Computed values

HSE06 run on Cu₄Ge₂Se₅S in P1 finished: harmonic mean of the directional hole effective masses = 0.240 m_e, ΔE_mix vs. Cc Cu₂GeSe₃ and Cc Cu₂GeS₃ = 12.18 meV/atom
TM run on AgCuAl₆ in Fm3̄m, neutral vacant Cu site, 32-atom host supercell, chemical potentials taken from the elemental phases (remark: doubtful: it includes the strain energy of another functional's geometry) finished: energy of formation = 0.94 eV
PET-OMat-S+D3(BJ) (machine-learned potential) run on BeZnS2 in I-42d finished: G_VRH = 48.29 GPa, modulus of elasticity (Hill average) = 122.3 GPa, C11 = 133.7 GPa, C12 = 67.96 GPa, C13 = 65.37 GPa, C33 = 123.0 GPa
r2SCAN+D3(BJ) run on S₄O₁₅I₂ in P1, I-site Se (site 1 of 2), x_Se = 25% finished: cell parameter a = 5.364 angstrom, lattice parameter b = 6.665 angstrom, cell parameter along the c axis = 8.959 angstrom, average of the 4 shortest interatomic distances from the doping site = 2.107 angstrom, volumetric strain based on volume per atom = -1.290 %
HSE06 run on beta-Ti₃Au in Pm3̄n, Ti-site Co, 1 out of 24 finished: density of electronic states g(E) within roughly 0.4 eV on either side of the Fermi level = 0.562 states/eV per atom
SOGGA run on Pd₅CuGa₆(010) slab in Cmmm, 19.5 Å slab (remark: doubtful: it includes the strain energy of another functional's geometry) finished: surface energy per unit area = 1.14 J/m²
LDA run on OsO₂Cl₂ in I4/mmm, 2D slab, 1L (remark: doubtful) finished: density of electronic states g(E) within roughly 0.2 eV on either side of the Fermi level = 1.078 states/eV per atom, maximum local spin moment = 0.001 μB
N12 run on RhSn₂ in I4/mcm, Rh-site Ag, 1 out of 8 finished: density of electronic states g(E) within roughly 0.4 eV on either side of the Fermi level = 0.398 states/eV per atom
LDA run on K3RbCl8F4 in I4/mmm (remark: doubtful) finished: harmonic mean of the directional hole effective masses = 2.423 m_e
PBEsol run on LaHfP2 in R-3m finished: density of electronic states g(E) within roughly 0.4 eV on either side of the Fermi level = 0.353 states/eV per atom
PBEsol run on Sc7AlN8 in Pmmm, neutral Sc vacancy (site 2 of 4), 32-atom cell (remark: doubtful) finished: net spin magnetisation per cell = 0.229 μB, maximum local spin moment = 0.051 μB
HSE06 run on Mg₆InBi₅(010) slab in P1̄, 19.6 Å slab finished: WF = 3.99 eV
HSE06 run on CaZn₃F₈ in Cm finished: calculated widest DOS gap near the Fermi level E_F = 6.397 eV, calculated energy gap between occupied and unoccupied states = 6.397 eV
r2SCAN run on Mo₅Ir₄Ni in P4/mmm finished: E_form = -0.23 eV atom⁻¹
HSE06 run on LaCuO₃ in R3̄c, O-site S, 1 out of 24 (remark: doubtful: the cells may differ in a second way, such as a distortion that only some of them made, so their differences needn't come from the stated change) finished: energy of substitution = 0.90 eV
HSE06+D3(BJ) run on BiIn₃Se₆ in P2₁/m, Bi-site Hf, 1 out of 4 finished: energy of substitution = -2.15 eV
LDA run on Nb₆WPt in I4/mmm finished: density of electronic states g(E) within roughly 0.2 eV on either side of the Fermi level = 0.768 states/eV per atom
PBEsol run on LaPtGe₃(100) slab in P2/m, 8.5 Å slab finished: WF = 4.14 eV
HSE06 run on Nb₂Co₃Sn, thin (101̄0)-oriented layer, ca. 9 Å thick, in the ordered crystal's own setting, outermost Co sites occupied by Rh finished: WF = 4.40 eV
PBEsol run on In₃GaTe₃S in P1 finished: average volume per atom = 26.1 Å³/atom
PBEsol run on MgZn3S2Te2 in Pm (remark: doubtful) finished: static dielectric constant κ = 10.5
PBEsol run on Ca₂SnSiO₆ in C2/m finished: average high-frequency dielectric constant = 4.128, zero-frequency electronic refractive index (directional average) = 2.032
PBEsol run on Nb₃Ru(010) slab in Immm, 9.0 Å slab finished: surface energy per unit area = 2.54 J/m²
PBEsol+D3(BJ) run on La₂AgAs₂S in C2/m (remark: doubtful: it includes the strain energy of another functional's geometry) finished: E_form = -1.28 eV atom⁻¹
LDA run on Zr₃TaSe₈, Se-site P (site 4 of 4) in a sheet, x_P = 12.5% finished: WF = 5.82 eV
r2SCAN run on MgYSc in P4/nmm finished: average volume per atom = 26.8 Å³/atom
HSE06 run on LiMgCl2Br in P21/m, (001) surface, 9.0 Å film finished: surface energy per unit area = 0.20 J/m²
HSE06 run on FeAl₆ in Cmcm, Al-site Zr (site 2 of 3), 1 out of 24 finished: energy of substitution = -0.33 eV
r2SCAN run on In₄GaAl₂N₇ in Cm, neutral vacant In site (site 4 of 4), supercell size: 28 atoms finished: net spin magnetisation per cell = 3 μB, maximum local spin moment = 0.677 μB
r2SCAN+D3(BJ)-ATM run on Ga2Al2PAs3 in Pmm2 finished: calculated widest DOS gap near the Fermi level E_F = 1.598 eV, calculated energy gap between occupied and unoccupied states = 1.598 eV
HSE12s run on Ti2Mo2Ru in I4/mmm finished: density of electronic states g(E) within roughly 0.2 eV on either side of the Fermi level = 0.419 states/eV per atom
GAM run on KAs₄O₆Br in P6/mmm, neutral Br self-interstitial, 36-atom host supercell, chemical potentials taken from the elemental phases (remark: doubtful: it includes the strain energy of another functional's geometry) finished: energy of formation = 2.35 eV